Relaxed structures from a DFT study of these cases:
- N on O's site with added H near the interface of amorphous Al2O3 on amorphous InGaZnO4
- N on O's site near the interface of amorphous Al2O3 on amorphous InGaZnO4

They can include metastable forms and reference structures, such as a clean host or a free molecule. Learned potentials proposed many of the starting structures, and made any amorphous part.

A periodic cell (Al52Ga20HIn20NO157Zn20, charge +4, net moment 2 μB), relaxed in HSE06:
271
Lattice="11 0 0 0 11 0 0 0 25.6374" pbc="T T T"
O 0.278 9.903 0.225
Ga 8.312 3.717 0.312
O 7.591 9.456 0.267
O 5.57 7.136 0.364
In 2.605 3.933 0.48
Zn 6.95 0.232 0.699
Zn 3.586 0.534 0.668
Ga 5.696 5.307 1.016
O 8.947 5.324 1.021
In 10.952 6.119 1.148
In 3.549 7.49 1.095
O 1.396 7.708 1.128
In 9.436 9.079 1.067
O 5.97 3.266 1.166
O 3.851 5.363 1.324
O 3.138 2.21 1.63
O 9.139 2.665 1.606
Zn 0.041 2.881 1.63
O 3.356 9.815 1.602
O 0.452 0.95 1.726
Zn 1.477 9.664 1.818
O 0.935 4.488 2.187
O 5.837 0.319 2.354
O 9.676 7.523 2.513
O 8.805 10.6 2.457
Ga 5.827 2.147 2.561
O 6.384 5.65 2.793
Zn 8.431 5.822 2.873
Ga 10.376 0.313 3.055
O 4.328 7.712 3.066
Ga 2.879 2.033 3.424
Zn 8.871 2.888 3.496
O 0.408 9.737 3.473
In 4.28 9.904 3.477
O 1.08 6.727 3.738
O 7.174 2.107 3.826
O 4.621 2.719 3.872
Zn 4.992 4.735 3.899
Ga 10.759 7.989 3.946
Ga 1.386 4.887 3.964
In 7.368 10.945 4.112
O 2.952 0.391 4.191
O 9.309 4.594 4.209
O 1.687 3.029 4.346
Zn 2.893 7.149 4.254
In 6.027 7.373 4.307
O 10.146 1.486 4.456
O 6.016 9.429 4.456
O 3.241 5.221 4.604
O 7.914 6.975 4.983
Zn 1.612 10.2 4.995
O 2.986 8.854 5.126
Ga 5.734 2.47 5.466
O 6.163 4.284 5.492
O 8.745 10.098 5.459
Zn 0.181 2.954 5.626
O 10.672 8.18 5.749
O 6.585 0.947 5.946
O 0.886 4.899 5.897
In 8.241 5.073 5.873
O 5.112 6.858 6.174
In 9.79 0.556 6.409
In 2.83 4.086 6.396
In 8.674 8.284 6.548
O 4.193 2.417 6.639
Zn 0.299 6.55 6.653
O 0.833 10.768 6.7
In 3.863 8.29 6.923
O 9.79 2.608 7.018
Zn 2.801 0.93 7.055
O 1.569 2.546 7.17
Zn 5.657 5.351 7.319
O 9.405 6.338 7.274
O 4.2 10.382 7.334
O 1.747 7.668 7.582
In 6.341 10.835 7.626
O 7.429 4.481 7.733
O 7.074 8.867 7.81
Ga 0.794 9.266 7.797
O 8.414 0.473 8.064
O 4.021 4.56 8.156
In 8.073 2.588 8.38
Ga 4.387 2.656 8.604
O 10.105 9.054 8.556
O 6.087 1.885 8.698
In 0.261 3.031 8.709
Zn 8.614 5.589 8.884
O 4.217 8.26 9.011
O 3.312 1.109 9.095
Ga 3.87 10.156 9.227
O 1.936 9.734 9.279
O 9.454 3.885 9.504
O 5.956 6.023 9.533
O 10.924 1.201 9.629
Zn 2.182 7.644 9.574
In 6.31 8.128 9.591
In 9.358 10.927 9.819
O 5.67 10.334 9.928
Zn 1.622 0.501 10.015
O 1.588 3.876 10.064
Ga 4.395 5.21 10.128
Ga 9.932 7.921 10.098
O 8.287 7.062 10.151
O 4.367 3.353 10.417
O 0.415 6.931 10.375
Zn 6.206 1.307 10.576
O 8.167 1.554 10.567
O 3.06 6.395 10.773
O 9.726 9.43 11.175
Ga 2.741 2.961 11.255
In 9.172 3.105 11.447
Zn 7.008 5.856 11.387
In 1.133 5.335 11.562
O 3.446 9.252 11.609
O 2.131 1.29 11.697
O 5.148 5.695 12.03
Ga 4.256 7.365 11.985
O 6.015 8.211 11.972
Zn 5.12 10.227 12.063
O 5.346 1.152 12.243
O 10.894 3.55 12.333
O 8.013 4.549 12.334
O 2.643 4.123 12.667
Ga 9.978 9.397 13.004
Ga 2.349 9.108 13.085
O 10.4 0.231 13.249
Ga 1.148 1.011 13.168
Zn 4.329 4.583 13.441
O 0.592 8.457 13.426
O 0.493 5.703 13.562
O 3.376 7.63 13.585
Ga 6.791 8.478 13.729
O 8.585 8.503 13.721
Ga 6.051 1.794 13.776
O 7.905 2.101 13.815
O 5.915 3.634 14.04
Al 7.733 4.022 14.007
O 5.993 10.122 13.957
O 2.04 10.659 14.016
Al 0.165 4.033 14.057
O 0.827 2.325 14.382
Al 0.67 7.072 14.602
In 9.675 1.539 14.717
O 9.502 3.783 14.822
O 7.504 5.564 14.986
O 4.197 5.704 15.305
O 5.857 7.649 15.288
O 5.178 1.257 15.387
Al 3.772 7.525 15.382
O 3.621 9.412 15.431
Al 5.068 10.464 15.378
O 2.06 6.827 15.64
O 10.326 7.222 15.718
O 3.112 3.396 15.833
Al 5.879 5.654 15.827
Al 2.135 10.351 15.809
O 0.752 4.273 15.95
O 9.244 10.467 15.903
Al 8.721 6.473 15.982
Al 1.479 2.521 16.137
Al 2.526 5.096 16.08
O 2.277 0.973 16.378
Al 4.617 2.683 16.436
O 0.669 9.52 16.427
N 8.216 10.968 16.38
O 10.607 1.939 16.583
O 8.305 8.135 16.555
Al 10.008 8.775 16.611
Al 9.913 3.658 16.7
O 5.795 4.021 16.737
O 5.652 9.804 16.936
Al 6.598 8.169 16.975
O 8.155 2.82 17.108
O 8.984 5.155 17.146
O 6.666 6.289 17.387
O 4.024 7.601 17.372
Al 7.331 4.345 17.575
H 6.166 0.069 17.732
Al 8.07 1.288 17.843
O 2.836 10.145 17.78
O 2.548 5.231 17.862
O 4.3 1.895 17.991
Al 4.277 9.225 17.965
O 1.597 2.608 18.092
Al 2.664 1.039 18.236
Al 1.167 9.545 18.205
O 6.538 0.68 18.42
O 10.349 3.52 18.517
Al 2.865 6.828 18.503
O 10.239 9.052 18.49
Al 10.952 1.814 18.672
Al 1.236 4.307 18.72
O 1.453 7.881 18.655
O 0.909 0.209 18.819
O 9.381 0.821 18.845
O 6.726 8.405 18.754
O 0.164 5.703 18.937
Al 7.247 6.707 19.157
O 7.563 4.654 19.303
Al 9.493 5.011 19.281
O 8.99 6.801 19.34
Al 10.753 7.36 19.341
Al 5.079 1.475 19.568
O 4.587 9.366 19.685
Al 9.499 10.255 19.672
O 3.366 0.802 19.984
Al 6.344 9.674 20.021
O 3.576 6.66 20.12
O 6.032 2.759 20.445
O 1.935 4.204 20.392
O 6.062 6.275 20.39
O 0.482 1.912 20.456
O 8.022 10.001 20.481
Al 0.972 0.194 20.727
O 1.948 9.67 20.735
O 5.804 0.32 20.782
Al 6.227 4.532 20.798
O 9.809 4.682 20.994
Al 3.65 10.232 20.999
O 0.092 7.437 21.058
O 10.438 10.372 21.093
Al 2.983 5.394 21.172
Al 4.986 7.421 21.246
Al 1.318 2.972 21.521
O 6.274 8.689 21.566
O 4.428 4.485 21.691
Al 6.701 1.611 21.792
Al 1.637 8.144 21.796
Al 0.08 5.75 21.884
O 3.593 8.451 22.011
O 8.315 2.34 22.243
O 1.859 6.289 22.193
Al 7.684 9.588 22.192
O 7.207 4.814 22.315
Al 8.895 4.196 22.444
O 1.055 0.415 22.512
O 2.699 2.42 22.525
O 0.501 3.993 22.665
O 3.925 10.949 22.709
Al 4.186 3.249 22.919
Al 10.646 10.226 22.898
O 7.093 0.09 23
O 5.098 6.706 23.038
O 9.131 9.056 23.03
O 5.62 2.226 23.11
O 9.786 5.91 23.129
Al 2.508 0.814 23.303
O 0.801 8.848 23.287
Al 6.536 5.819 23.623
Al 4.146 8.101 23.656
Al 5.415 10.972 23.707
Al 9.287 7.434 23.796
Al 8.751 1.718 23.863
O 7.552 7.202 24.139
O 10.051 0.536 24.166
O 9.358 3.522 24.206
O 5.395 9.241 24.245
Al 0.135 3.918 24.353
O 4.115 3.467 24.666
O 2.847 8.029 24.774
O 2.182 0.491 24.954
Al 5.768 2.671 25.025
O 6.6 4.648 24.994
Al 1.051 8.382 25.026
O 7.544 1.987 25.161
O 1.028 5.131 25.228
O 10.279 7.648 25.243
Al 6.569 8.279 25.167
O 5.25 0.844 25.258
O 0.648 2.56 25.339
Al 0.482 0.733 25.498

A periodic cell (Al52Ga20HIn20NO157Zn20, charge +3, net moment 1 μB), relaxed in HSE06:
271
Lattice="11 0 0 0 11 0 0 0 25.6374" pbc="T T T"
O 0.269 9.911 0.228
Ga 8.309 3.714 0.307
O 7.579 9.46 0.276
O 5.57 7.151 0.369
In 2.593 3.942 0.478
Zn 6.919 0.23 0.691
Zn 3.565 0.547 0.666
Ga 5.686 5.318 1.012
O 8.938 5.322 1.022
In 10.943 6.127 1.145
In 3.549 7.506 1.082
O 1.394 7.715 1.119
In 9.428 9.084 1.066
O 5.954 3.274 1.174
O 3.841 5.378 1.314
O 3.121 2.221 1.636
O 9.128 2.669 1.615
Zn 0.031 2.886 1.631
O 3.35 9.824 1.6
O 0.44 0.954 1.728
Zn 1.471 9.67 1.815
O 0.921 4.494 2.194
O 5.836 0.324 2.364
O 9.672 7.522 2.514
O 8.809 10.591 2.477
Ga 5.835 2.152 2.57
O 6.378 5.654 2.797
Zn 8.424 5.816 2.874
Ga 10.377 0.313 3.066
O 4.328 7.72 3.061
Ga 2.877 2.038 3.43
Zn 8.876 2.889 3.506
O 0.411 9.736 3.478
In 4.282 9.909 3.474
O 1.082 6.731 3.733
O 7.178 2.107 3.836
O 4.622 2.719 3.878
Zn 4.999 4.734 3.915
Ga 10.757 7.988 3.946
Ga 1.384 4.89 3.967
In 7.371 10.945 4.122
O 2.947 0.39 4.184
O 9.3 4.599 4.218
Zn 2.895 7.151 4.246
In 6.023 7.373 4.314
O 1.683 3.032 4.355
O 10.148 1.486 4.468
O 6.016 9.428 4.454
O 3.241 5.223 4.601
O 7.906 6.977 5.001
Zn 1.616 10.197 5.002
O 2.988 8.852 5.128
Ga 5.729 2.468 5.481
O 6.163 4.28 5.506
O 8.744 10.101 5.478
Zn 0.185 2.961 5.648
O 10.665 8.172 5.747
O 6.572 0.936 5.947
O 0.887 4.909 5.898
In 8.233 5.074 5.888
O 5.108 6.856 6.181
In 9.793 0.559 6.426
In 2.832 4.096 6.405
O 4.183 2.412 6.639
In 8.676 8.283 6.565
Zn 0.296 6.553 6.666
O 0.836 10.765 6.707
In 3.858 8.29 6.93
O 9.791 2.609 7.033
Zn 2.79 0.938 7.073
O 1.564 2.559 7.185
O 9.406 6.335 7.293
O 4.19 10.383 7.333
Zn 5.664 5.377 7.371
O 1.746 7.673 7.591
In 6.339 10.834 7.639
O 7.438 4.476 7.748
O 7.076 8.864 7.827
Ga 0.797 9.273 7.82
O 8.413 0.469 8.076
O 4.015 4.559 8.151
In 8.085 2.587 8.406
Ga 4.387 2.67 8.606
O 10.104 9.038 8.562
O 6.089 1.893 8.688
In 0.268 3.025 8.746
Zn 8.623 5.576 8.907
O 4.214 8.268 9.019
O 3.314 1.115 9.104
Ga 3.867 10.162 9.225
O 1.936 9.736 9.294
O 9.457 3.871 9.543
O 5.954 6.033 9.501
O 10.935 1.165 9.598
Zn 2.184 7.638 9.59
In 6.306 8.132 9.612
In 9.357 10.917 9.833
O 5.67 10.344 9.91
Zn 1.634 0.5 10.052
O 1.609 3.862 10.086
Ga 9.944 7.907 10.115
Ga 4.424 5.223 10.174
O 8.292 7.049 10.181
O 4.389 3.363 10.415
O 0.419 6.902 10.373
Zn 6.203 1.319 10.566
O 8.168 1.548 10.573
O 3.075 6.406 10.789
O 9.749 9.421 11.18
Ga 2.781 2.961 11.287
Zn 7.056 5.884 11.449
In 9.161 3.079 11.506
In 1.145 5.311 11.585
O 3.431 9.265 11.63
O 2.125 1.305 11.721
O 5.184 5.726 12.019
Ga 4.265 7.393 11.995
O 6.016 8.255 11.979
Zn 5.087 10.263 12.058
O 5.312 1.188 12.208
O 10.913 3.495 12.344
O 8.048 4.558 12.381
O 2.703 4.157 12.664
Ga 9.986 9.409 13.02
Ga 2.358 9.115 13.135
Ga 1.097 1.046 13.176
O 10.366 0.241 13.256
O 0.594 8.438 13.419
Zn 4.368 4.643 13.494
O 0.46 5.659 13.556
O 3.41 7.634 13.602
O 8.56 8.587 13.734
Ga 6.035 1.805 13.754
O 7.896 2.058 13.839
Ga 6.769 8.56 13.761
O 5.926 10.207 13.943
O 5.933 3.637 13.986
O 1.983 10.679 14.018
Al 0.113 3.991 14.086
Al 7.73 4.019 14.059
O 0.814 2.322 14.416
Al 0.64 7.039 14.582
In 9.584 1.384 14.848
O 9.469 3.743 14.848
O 7.482 5.576 15.026
O 5.08 1.323 15.326
O 4.274 5.776 15.34
Al 4.929 10.551 15.327
Al 3.752 7.548 15.427
O 5.984 7.879 15.402
O 3.546 9.418 15.383
O 2.047 6.798 15.598
O 10.303 7.203 15.681
O 3.091 3.434 15.83
Al 2.085 10.362 15.819
O 0.721 4.269 15.969
Al 5.915 5.707 15.971
O 9.178 10.438 15.98
Al 2.486 5.104 16.098
Al 8.715 6.418 16.057
Al 1.465 2.525 16.151
O 2.289 0.98 16.378
Al 4.578 2.696 16.444
O 0.654 9.511 16.427
O 10.623 1.913 16.615
Al 9.991 8.802 16.555
N 7.988 10.603 16.599
Al 9.882 3.605 16.718
O 5.791 3.966 16.726
O 8.378 8.024 16.693
Al 6.876 8.88 16.837
O 5.458 10.042 16.937
O 8.145 2.736 17.076
O 8.991 5.089 17.193
O 3.936 7.618 17.362
O 6.705 6.095 17.508
Al 7.309 4.273 17.635
H 5.987 0.236 17.776
Al 8.012 1.163 17.764
O 2.794 10.131 17.791
O 2.497 5.239 17.872
O 4.263 1.905 18.005
Al 4.257 9.218 17.971
O 1.588 2.601 18.1
Al 2.639 1.029 18.243
Al 1.129 9.53 18.216
O 6.465 0.714 18.506
O 10.354 3.507 18.535
Al 2.825 6.832 18.513
O 10.231 9.052 18.508
O 6.691 8.591 18.618
Al 10.918 1.799 18.664
Al 1.178 4.302 18.723
O 1.416 7.871 18.686
O 0.879 0.203 18.828
O 9.343 0.821 18.824
O 0.109 5.707 18.958
Al 7.201 6.901 19.017
Al 9.434 4.989 19.288
O 8.918 6.796 19.347
Al 10.691 7.363 19.344
O 7.62 4.425 19.373
Al 5.027 1.511 19.602
O 4.566 9.376 19.694
Al 9.489 10.274 19.658
O 3.328 0.799 20.001
Al 6.314 9.772 20
O 3.584 6.66 20.11
O 6.111 6.318 20.308
O 1.916 4.218 20.39
O 0.465 1.916 20.462
O 5.935 2.789 20.506
O 8.002 10.042 20.469
Al 0.952 0.204 20.73
Al 6.319 4.563 20.724
O 1.916 9.673 20.749
O 5.756 0.35 20.835
O 9.808 4.69 21.007
Al 3.622 10.221 21.01
O 0.04 7.451 21.067
O 10.41 10.39 21.099
Al 2.97 5.406 21.169
Al 4.998 7.425 21.208
Al 1.31 2.982 21.514
O 6.271 8.714 21.523
O 4.402 4.537 21.731
Al 6.668 1.649 21.796
Al 1.599 8.149 21.783
Al 0.061 5.757 21.872
O 3.585 8.457 21.991
O 8.285 2.359 22.246
O 1.835 6.311 22.174
Al 7.672 9.608 22.171
O 7.207 4.84 22.302
Al 8.885 4.201 22.442
O 1.036 0.419 22.522
O 2.692 2.424 22.52
O 0.504 3.998 22.671
O 3.899 10.942 22.728
Al 4.174 3.272 22.913
Al 10.625 10.234 22.893
O 7.102 0.111 23.013
O 5.114 6.743 23.021
O 9.108 9.063 23.026
O 5.594 2.22 23.139
O 9.79 5.909 23.148
Al 2.491 0.826 23.303
O 0.779 8.852 23.288
Al 6.526 5.828 23.61
Al 4.144 8.129 23.629
Al 5.407 0 23.697
Al 9.281 7.44 23.79
Al 8.712 1.704 23.854
O 7.55 7.2 24.146
O 10.027 0.539 24.172
O 9.342 3.52 24.207
O 5.399 9.258 24.232
Al 0.117 3.928 24.35
O 4.093 3.47 24.671
O 2.849 8.049 24.762
O 2.163 0.508 24.958
Al 5.746 2.681 25.032
O 6.577 4.655 24.988
Al 1.046 8.392 25.02
O 7.526 1.995 25.17
O 1.015 5.137 25.233
O 10.268 7.658 25.246
Al 6.564 8.287 25.154
O 5.235 0.847 25.27
O 0.626 2.571 25.345
Al 0.461 0.743 25.495

A periodic cell (Al52Ga20HIn20NO157Zn20, charge +3, net moment 1 μB), relaxed in HSE06:
271
Lattice="11 0 0 0 11 0 0 0 25.6374" pbc="T T T"
O 0.284 9.921 0.224
Ga 8.316 3.733 0.313
O 7.593 9.474 0.273
O 5.584 7.152 0.382
In 2.6 3.95 0.479
Zn 6.946 0.25 0.698
Zn 3.584 0.553 0.675
Ga 5.693 5.319 1.023
O 8.945 5.338 1.033
In 3.557 7.506 1.089
O 1.403 7.723 1.127
In 9.441 9.096 1.068
O 5.966 3.283 1.177
In 10.951 6.136 1.155
O 3.848 5.381 1.322
O 3.13 2.228 1.634
O 9.135 2.681 1.616
Zn 0.036 2.895 1.63
O 3.36 9.826 1.597
O 0.448 0.964 1.728
Zn 1.48 9.677 1.819
O 0.93 4.5 2.193
O 5.84 0.331 2.358
O 9.673 7.537 2.518
O 8.811 10.607 2.469
Ga 5.837 2.158 2.572
O 6.378 5.653 2.809
Zn 8.427 5.83 2.886
Ga 10.38 0.323 3.063
O 4.324 7.718 3.067
Ga 2.876 2.04 3.426
Zn 8.873 2.893 3.506
O 0.41 9.743 3.476
In 4.282 9.907 3.475
O 1.071 6.731 3.738
O 7.179 2.106 3.84
O 4.62 2.718 3.879
Zn 4.993 4.733 3.923
Ga 1.38 4.888 3.97
Ga 10.754 7.998 3.953
In 7.369 10.946 4.123
O 2.944 0.388 4.171
O 9.297 4.6 4.222
Zn 2.887 7.15 4.247
In 6.018 7.371 4.321
O 1.679 3.028 4.352
O 6.017 9.426 4.448
O 10.145 1.489 4.469
O 3.233 5.221 4.606
O 7.903 6.973 5.002
Zn 1.617 10.205 5
O 2.982 8.852 5.126
Ga 5.713 2.46 5.489
O 6.15 4.272 5.513
O 8.741 10.096 5.473
Zn 0.173 2.955 5.644
O 10.659 8.175 5.756
O 6.549 0.923 5.947
O 0.876 4.899 5.895
In 8.222 5.067 5.889
O 5.1 6.849 6.185
In 9.781 0.557 6.426
In 2.819 4.084 6.405
O 4.165 2.4 6.642
In 8.666 8.282 6.573
Zn 0.282 6.541 6.66
O 0.824 10.761 6.701
In 3.846 8.282 6.93
O 9.773 2.606 7.031
Zn 2.767 0.924 7.083
O 1.546 2.55 7.182
O 9.397 6.325 7.29
O 4.166 10.372 7.34
Zn 5.651 5.366 7.377
O 1.732 7.658 7.578
In 6.312 10.825 7.646
O 7.427 4.471 7.748
O 7.057 8.852 7.826
Ga 0.774 9.256 7.798
O 8.391 0.463 8.069
O 3.998 4.545 8.155
In 8.063 2.579 8.408
O 10.082 9.026 8.547
Ga 4.363 2.652 8.611
O 6.068 1.889 8.694
In 0.245 3.016 8.74
Zn 8.617 5.564 8.905
O 4.196 8.25 9.017
O 3.288 1.1 9.105
Ga 3.843 10.142 9.239
O 1.907 9.718 9.279
O 9.439 3.859 9.544
O 5.932 6.005 9.508
O 10.911 1.154 9.586
Zn 2.156 7.623 9.573
In 6.287 8.115 9.614
In 9.33 10.909 9.826
O 5.652 10.344 9.895
Zn 1.605 0.479 10.041
O 1.58 3.86 10.08
Ga 9.915 7.899 10.105
Ga 4.39 5.197 10.164
O 8.27 7.034 10.168
O 4.354 3.338 10.421
O 0.395 6.9 10.369
Zn 6.178 1.296 10.57
O 8.145 1.539 10.57
O 3.042 6.384 10.766
O 9.711 9.412 11.168
Ga 2.736 2.948 11.283
Zn 7.01 5.837 11.419
In 9.144 3.066 11.507
In 1.12 5.311 11.584
O 3.4 9.274 11.597
O 2.087 1.287 11.711
O 5.961 8.233 11.911
O 5.14 5.697 12.018
Ga 4.223 7.366 11.972
Zn 5.084 10.223 12.07
O 5.315 1.145 12.23
O 10.897 3.49 12.341
O 8.02 4.541 12.37
O 2.659 4.133 12.669
Ga 9.919 9.382 13.011
Ga 2.29 9.095 13.071
Ga 1.077 1.009 13.172
O 10.342 0.212 13.257
O 0.535 8.433 13.416
Zn 4.333 4.612 13.497
O 3.297 7.601 13.541
O 0.442 5.661 13.559
Ga 6.71 8.433 13.732
O 8.507 8.507 13.691
Ga 6.041 1.792 13.759
O 7.898 2.06 13.834
O 5.964 10.126 13.946
O 5.918 3.619 13.992
O 1.986 10.649 14
Al 0.12 3.987 14.078
Al 7.723 4.013 14.057
O 0.788 2.29 14.415
Al 0.628 7.037 14.595
In 9.608 1.422 14.831
O 9.477 3.735 14.841
O 7.503 5.552 15.026
O 5.735 7.576 15.1
O 4.173 5.673 15.329
Al 3.78 7.51 15.338
Al 4.988 10.5 15.323
O 5.13 1.282 15.356
O 3.587 9.406 15.387
O 2.036 6.811 15.607
O 10.289 7.217 15.707
O 3.08 3.386 15.833
Al 2.121 10.345 15.789
Al 5.879 5.804 15.878
O 0.726 4.258 15.954
O 9.242 10.497 15.988
Al 2.508 5.094 16.078
Al 8.664 6.462 16.07
Al 1.465 2.508 16.152
O 2.272 0.955 16.38
Al 4.602 2.715 16.431
O 0.69 9.511 16.424
Al 10.029 8.819 16.544
O 10.611 1.928 16.638
O 8.338 8.132 16.574
Al 9.91 3.649 16.709
O 5.773 4.024 16.724
N 8.156 10.739 16.727
O 5.561 9.948 16.918
O 8.161 2.83 17.08
Al 7.12 9.165 17.146
O 9.032 5.143 17.195
O 6.755 6.189 17.424
O 3.97 7.588 17.351
Al 7.303 4.36 17.58
H 6.009 0.469 17.725
Al 8.096 1.3 17.829
O 2.85 10.13 17.801
O 2.507 5.232 17.86
Al 4.295 9.184 17.95
O 4.29 1.895 17.99
O 1.61 2.602 18.102
Al 2.664 1.024 18.231
Al 1.166 9.549 18.205
O 6.517 0.808 18.483
O 10.382 3.534 18.535
Al 2.832 6.831 18.486
O 10.226 9.087 18.494
Al 10.959 1.825 18.677
Al 1.206 4.309 18.726
O 1.425 7.887 18.669
O 0.909 0.211 18.826
O 6.838 8.616 18.765
O 9.377 0.889 18.912
O 0.153 5.722 18.992
Al 7.23 6.848 19.029
O 7.593 4.546 19.333
Al 9.462 5.018 19.265
O 8.959 6.823 19.315
Al 10.721 7.385 19.337
Al 5.043 1.542 19.604
O 4.618 9.36 19.691
Al 9.507 10.304 19.688
O 3.354 0.807 19.998
O 3.581 6.681 20.099
Al 6.341 9.781 20.09
O 6.104 6.352 20.313
O 1.946 4.216 20.39
O 0.501 1.923 20.468
O 5.971 2.813 20.5
O 8.027 10.114 20.537
Al 0.988 0.211 20.73
Al 6.305 4.593 20.733
O 1.948 9.677 20.74
O 5.775 0.378 20.822
O 9.798 4.71 20.994
Al 3.646 10.229 21
O 0.05 7.477 21.065
O 10.456 10.384 21.108
Al 2.982 5.423 21.155
Al 5.001 7.454 21.213
Al 1.333 2.994 21.521
O 6.291 8.738 21.587
O 4.423 4.555 21.714
Al 6.685 1.67 21.809
Al 1.614 8.16 21.782
Al 0.064 5.774 21.854
O 3.604 8.47 21.999
O 1.842 6.319 22.163
Al 7.701 9.632 22.224
O 8.304 2.375 22.254
O 7.216 4.861 22.3
Al 8.895 4.221 22.441
O 1.071 0.427 22.523
O 2.715 2.445 22.53
O 0.502 4.009 22.662
O 3.928 10.957 22.722
Al 4.193 3.304 22.918
Al 10.66 10.248 22.903
O 7.098 0.13 23.035
O 5.123 6.747 23.027
O 5.617 2.266 23.138
O 9.798 5.925 23.139
O 9.14 9.082 23.055
Al 2.522 0.842 23.306
O 0.806 8.862 23.292
Al 6.541 5.841 23.617
Al 4.155 8.127 23.64
Al 5.415 10.991 23.718
Al 9.296 7.449 23.8
Al 8.74 1.733 23.866
O 10.053 0.561 24.17
O 9.355 3.542 24.213
O 7.563 7.216 24.152
Al 0.132 3.945 24.347
O 5.398 9.26 24.259
O 4.109 3.499 24.674
O 2.858 8.04 24.768
O 2.186 0.521 24.96
Al 5.761 2.697 25.03
O 6.596 4.666 24.994
Al 1.06 8.395 25.025
O 7.543 2.008 25.174
O 1.025 5.153 25.233
Al 6.574 8.293 25.172
O 5.247 0.866 25.269
O 0.645 2.586 25.342
O 10.284 7.663 25.252
Al 0.483 0.756 25.496
